Relaxed structures from a DFT study of these cases:
- cleavage on the (0001) plane of SiC (P63mc); 4H polytype
- the (0001) surface of SiC (P63mc); 4H polytype, cut between atomic planes 1.89 Å apart, with Si outermost on one side and C on the other

They can include metastable forms, forms that only their symmetry keeps from distorting, and reference structures, such as a clean host or a free molecule. Many lattices were held, and may come from another functional. Learned potentials proposed many of the starting structures, and made any amorphous part.

A slab (16 C and 16 Si atoms), relaxed in r2SCAN with the first 8 atoms held:
32
Lattice="3.0765 0 0 0 5.3286 0 0 0 30.8" pbc="T T F"
C 0 0 13.798
C 1.538 2.664 13.798
Si 1.538 0.888 14.429
Si 0 3.552 14.429
C 1.538 0.888 16.323
C 0 3.552 16.323
Si 0 0 16.947
Si 1.538 2.664 16.947
C 1.538 3.515 6.128
Si 0 4.398 6.261
C 0 0.752 7.095
Si 1.538 1.911 7.075
C 0 0.069 8.649
C 1.538 2.58 8.851
Si 1.538 4.428 9.259
Si 0 1.768 9.514
C 1.538 4.447 11.216
C 0 1.77 11.356
Si 1.538 2.673 11.921
Si 0 5.317 11.902
C 1.538 2.676 18.824
C 0 5.317 18.844
Si 0 1.772 19.425
Si 1.538 4.445 19.511
C 0 1.765 21.259
C 1.538 4.446 21.492
Si 1.538 2.589 21.933
Si 0 0.072 22.074
C 0 0.588 24.036
Si 1.538 1.715 24.093
Si 0 4.248 24.866
C 1.538 3.359 24.991
